Simulation summary

Ti6Ru7Al [R-3], (21-30) surface
functional: DFT (r2SCAN)
work function: 3.85 eV